DFT results

Ag2Ta4O11 (R-3c)
functional: r2SCAN
compression modulus: 187 GPa

Y2In (P63/mmc)
functional: r2SCAN+rVV10, for the best-conducting or the mean polarisation
remark: above a zero of ε1 at 0.28 eV that is too damped to count
energy of the first plasmon for the polarisation of highest conductivity or averaged over polarisations: 12.76 eV

La4Cu3Sb8(102) surface (I-42m)
functional: r2SCAN
electron work function: 4.06 eV

Sc2SiI2(0001) surface (R-3m)
functional: r2SCAN
ionization potential: 4.65 eV

Sc2Ti2O7 (C2/m)
functional: r2SCAN, of the electrons alone, at long wavelengths
Δn: 0.093
refractive index: 2.069

Ba2MoO4 (Immm)
functional: r2SCAN+U
compression modulus: 122 GPa

Lu4Hf3O12 (P-1)
functional: HSE06
calculated bandgap energy: 6.20 eV

Y2CuGaGe2 (P-6m2)
functional: r2SCAN
product of bulk resistivity and electron mean free path: 16.3 10⁻¹⁶ Ω m²
best-axis ρλ product: 11.6 10⁻¹⁶ Ω m²
ρ × λ (worst-case axis): 83.2 10⁻¹⁶ Ω m²
majority-minus-minority spin polarisation of the current: 0.00 %